DFT results

| crystal | case | method | remark | result |
|---|---|---|---|---|
| a-HfO₂ (6.7 OH/nm²) | surface O atom (bonded to 2 H and Hf; donating an H bond to O, donating an H bond to S; 0.3 Å above the adsorbate-free surface's top heavy atom) beside reacted SOCl2 (split into ClO2S (with O from the slab, on Hf) and Cl (on Hf)), 0.84 nm⁻² coverage | PBEsol ΔSCF on r²SCAN+rVV10 geometries | its lab check passed, but had no case like this; one small patch, and a learned potential made the glass; other products may be lower | O 1s XPS peak position on a binding-energy scale zeroed at the adsorbate-free surface's vacuum level and calibrated with one measured line 538.24 eV; oxygen 1s core-electron binding energy shift (ΔCEBE) from the same level in the substrate 3.73 eV |
| (101)-oriented α-cristobalite SiO₂ with a single-silanol surface concentration of 4.9 × 10¹⁴ cm⁻² | O atom (in C4H9AlO; bonded to C and Al; accepting an H bond from O) of the adsorbed product of the step O-AlMe(OiPr)* + H → O-AlMe(OCMe2)* + H2 (earlier: AlMe2(OiPr) monomer binds at O-H and loses Me as CH4), 0.61 nm⁻² coverage | r²SCAN ΔSCF on r²SCAN+rVV10 geometries | its lab check passed, but had no case like this; the product may have lower forms | O 1s XPS peak position on a binding-energy scale zeroed at the adsorbate-free surface's vacuum level and calibrated with one measured line 537.07 eV; oxygen 1s core-electron binding energy shift (ΔCEBE) from the same level in the substrate -0.91 eV; O 1s CLS in the initial-state approximation, relative to the substrate peak -0.70 eV; O 1s core-level shift from the substrate line (final-state part only) -0.21 eV |